{"formula": "La/V co-substituted Pca2₁ ZrO₂ (La on 3.12% of cation sites, V on 3.12% of cation sites)", "case": "fully relaxed, single Zr₃₀LaVO₆₄ SQS", "xc": "r2SCAN+rVV10", "mean Born effective charge on La atoms [e]": 4.38, "mean Born effective charge on Zr atoms [e]": 5.40, "mean Born effective charge on V atoms [e]": 5.64, "mean Born effective charge on O atoms [e]": -2.69}
{"formula": "P42/nmc tetragonal HfO₂ containing 12.5% lanthanum and 6.25% molybdenum on the metal sites", "case": "fully relaxed, single Hf₂₆La₄Mo₂O₆₄ SQS", "xc": "r2SCAN+rVV10", "remark": "the tetragonal cell is distorted, and is tetragonal only on average", "mean Born effective charge on La atoms [e]": 4.28, "mean Born effective charge on Hf atoms [e]": 5.26, "mean Born effective charge on Mo atoms [e]": 6.16, "mean Born effective charge on O atoms [e]": -2.60}
{"formula": "P42/nmc-phase Hf₀.₅Zr₀.₅O₂ with 6.25% La and 6.25% Y cation substitution, compensated by vacancies on 3.12% of the O sites", "case": "fully relaxed, single Hf₁₄Zr₁₄La₂Y₂O₆₂ SQS", "xc": "r2SCAN+rVV10", "mean Born effective charge on La atoms [e]": 4.22, "mean Born effective charge on Hf atoms [e]": 5.23, "mean Born effective charge on Zr atoms [e]": 5.36, "mean Born effective charge on Y atoms [e]": 4.00, "mean Born effective charge on O atoms [e]": -2.66}